{"compound": "PdPtGe", "space_group": "P1", "system": "neutral Pt-on-Pd antisite (site 1 of 3), 27-atom cell, from the pure elements", "method": "GGA-PBEsol", "formation energy [eV]": 0.38}
{"compound": "NiPtF6", "space_group": "R-3", "system": "neutral H interstitial, 32-atom cell, from the pure elements", "method": "DFT-LDA", "remark": "doubtful", "formation energy [eV]": -0.09}